First-principles data

Within DFT (PBEsol), HgAlInSe2Te2 (space group C2, no. 5) is found to have a mean electron mass of 0.11 electron masses.
C2H6N10O2 (space group P-1) was studied in rVV10 (remark: doubtful: two programs disagree under rVV10), where its mean electron mass equals 4.29 electron masses.
C2F6Hg2O6Se2 (space group P-1, no. 2) (at 1.5 GPa) was studied in r2SCAN+D3(BJ), where its mean electron mass equals 1.03 electron masses.
Within DFT (PBEsol), Li10GeP2S12 (space group P4_2mc, no. 105) is found to have a mean electron mass of 0.45 electron masses.
Within SCAN, CsAlAsH (space group P3m1, no. 156) (+1.6% biaxial strain parallel to (0001)) is found to have a mean electron mass of 0.19 electron masses.
Within GLLB-SC, Cd3GeS3Te (space group Amm2, no. 38) (-3% biaxial strain parallel to (001)) is found to have a mean electron mass of 0.39 electron masses.
La3YAl2O9 (space group P3m1) was studied in DFT (PBEsol), where its mean electron mass equals 0.57 electron masses.
NaAlSiS4 (space group I-4, no. 82) was studied in MS0 (remark: doubtful), where its mean electron mass equals 0.76 electron masses.